Computed values

Calculations on the O_F defect (3-fold site) in orthorhombic potassium manganese trifluoride (Pnma, #62) (4.17% O substitution) with HSE06 (remark: not the ground state) yield a net spin moment of the cell of 39 μB and a largest spin moment on one atom of 4.460 μB. With r2SCAN+D3(BJ), we obtain for the Re_Ga defect in alpha-gallia (R-3c, #167) (1 in every 16 substituted) a net spin moment of the cell of 2.077 μB. With LDA, we obtain for the neutral V_As defect (site 2 of 2) in ScYAs₂O₈ (I-4m2, #119) (36-atom supercell) a net spin moment of the cell of 1 μB and a largest spin moment on one atom of 0.307 μB. With r2SCAN, we obtain for the neutral Na_Tl defect in TlNaFr₂Cl₆ (Fm-3m, #225) (40-atom supercell) (remark: doubtful: the cell's symmetry or starting geometry may have kept it from a lower structure) a net spin moment of the cell of 2 μB and a largest spin moment on one atom of 0.245 μB. With r2SCAN+rVV10, we obtain for a neutral N vacancy (2-fold site) in BaN3Cl (P21/m) (30-atom cell) a net spin moment of the cell of 1 μB. With PBEsol, we obtain for the Na_In defect in orthorhombic lanthanum indate (1 in every 8 substituted) a net spin moment of the cell of 1.994 μB and a largest spin moment on one atom of 0.138 μB. Calculations on the neutral V_H defect in Cs₄HClBr₂ (P2/m, #10) (32-atom supercell) with r2SCAN yield a net spin moment of the cell of 1 μB and a largest spin moment on one atom of 0.025 μB. With PBEsol, we obtain for vanadium on the copper site in cuprous nitride (Cu₃N) (Pm-3m, #221) (1 in every 24 substituted) (remark: doubtful: the moment doesn't fit the electron count, so bands are partly filled on this k-mesh) a net spin moment of the cell of 2.386 μB and a largest spin moment on one atom of 1.399 μB. With PBEsol, we obtain for Sb substituting for Ir in Ba4IrO6 (R-3c) (1 in 4) a net spin moment of the cell of 2 μB and a largest spin moment on one atom of 0.438 μB. With LDA, we obtain for a neutral Fe vacancy (site 2 of 2) in KFeSSe (P2) (48-atom cell) a net spin moment of the cell of 4 μB and a largest spin moment on one atom of 3.136 μB. With LDA, we obtain for the Pb_Ga defect (site 1 of 2) in Al₂Ga₃N₅ (Imm2, #44) (1 in every 15 substituted) a net spin moment of the cell of 0.926 μB and a largest spin moment on one atom of 0.189 μB. With r2SCAN+D3(BJ)-ATM, we obtain for the Cd_Al defect in AlInTe₃ (Cc, #9) (1 in every 6 substituted) a net spin moment of the cell of 0.930 μB and a largest spin moment on one atom of 0.234 μB. With r2SCAN, we obtain for the Ga_C defect in zinc cyanamide (ZnCN₂) (C2, #5) (1 in every 8 substituted) a net spin moment of the cell of 1 μB and a largest spin moment on one atom of 0.607 μB. Calculations on the Bi_Mg defect (site 2 of 3) in Cd₃Mg₃SSe₅ (Cm, #8) (1 in every 9 substituted) with r2SCAN yield a net spin moment of the cell of 1 μB and a largest spin moment on one atom of 0.366 μB. Calculations on the As_O defect in zircon gadolinium vanadate (1 in every 24 substituted) with r2SCAN yield a net spin moment of the cell of 43 μB and a largest spin moment on one atom of 6.937 μB. With r2SCAN, we obtain for the Pb_Mo defect in wolframite-type magnesium molybdate (1 in every 4 substituted) a net spin moment of the cell of 2 μB and a largest spin moment on one atom of 0.766 μB.